| compound | system | theory | remark | result |
|---|---|---|---|---|
| S at the Σ11 (113)[1-10] symmetric tilt grain boundary in fcc Rh | most stable site, one solute atom per 0.84 nm² | DFT-r2SCAN | - | shortest S-Rh distance from the solute 2.18 angstrom; Bader charge of the sulfur solute -0.31 e; V_Vor(S solute) 9.9 Å³ |
| S at the Rh(111)/α-Al₂O₃(0001) coincidence interface with Al-terminated α-Al₂O₃ | preferred site, area per solute 0.75 nm², surface cell ratio 3:1, relative rotation 30°, residual Al₂O₃ strain -2.2% / -2.2% | DFT-r2SCAN | an idealized interface, with no sites tried inside the Al2O3; the host has moments that may be an artifact | shortest S-Rh distance from the solute 2.31 angstrom; shortest S-O distance from the solute 2.83 angstrom; shortest S-Al distance from the solute 2.94 angstrom; Bader charge of the sulfur solute -0.37 e; V_Vor(S solute) 13.4 Å³ |